(1 0 0)-oriented AlPt2Ba surface [#59] by learned potential, on a structure that it relaxed and DFT didn't -> adsorption energy of CO by a learned potential, on a structure that it relaxed and DFT didn't -1.41 eV
(10-10)-oriented ZnIrNb surface [#189] by learned potential, on a structure that it relaxed and DFT didn't -> adsorption energy of CO by a learned potential, on a structure that it relaxed and DFT didn't -2.17 eV
Hf2CuSi2 [C2/m], (10-1) surface by learned potential, on a structure that it relaxed and DFT didn't -> adsorption energy of CO by a learned potential, on a structure that it relaxed and DFT didn't -2.73 eV
(10-14)-oriented TaHfC2 surface [#166], slab: large by learned potential, on a structure that it relaxed and DFT didn't -> adsorption energy of CO by a learned potential, on a structure that it relaxed and DFT didn't -0.662 eV
(1 0 3)-oriented SnRh4Sr2Sb3 surface [#115] by learned potential, on a structure that it relaxed and DFT didn't -> adsorption energy of CO by a learned potential, on a structure that it relaxed and DFT didn't -1.74 eV
(10-10)-oriented NiHf5As3 surface [#193] by learned potential, on a structure that it relaxed and DFT didn't -> adsorption energy of CO by a learned potential, on a structure that it relaxed and DFT didn't -1.71 eV
(0001)-oriented Ti6BAs2 surface [#189] by learned potential, on a structure that it relaxed and DFT didn't -> adsorption energy of CO by a learned potential, on a structure that it relaxed and DFT didn't -3.56 eV
(1 1 1)-oriented In3Zr10Sb3 surface [#42] by learned potential, on a structure that it relaxed and DFT didn't -> adsorption energy of CO by a learned potential, on a structure that it relaxed and DFT didn't -3.62 eV
(0 0 1)-oriented SnRuSc surface [#139] by learned potential, on a structure that it relaxed and DFT didn't -> adsorption energy of CO by a learned potential, on a structure that it relaxed and DFT didn't -0.59 eV
(1 0 0)-oriented BeTa2B surface [#11] by learned potential, on a structure that it relaxed and DFT didn't -> adsorption energy of CO by a learned potential, on a structure that it relaxed and DFT didn't -3.97 eV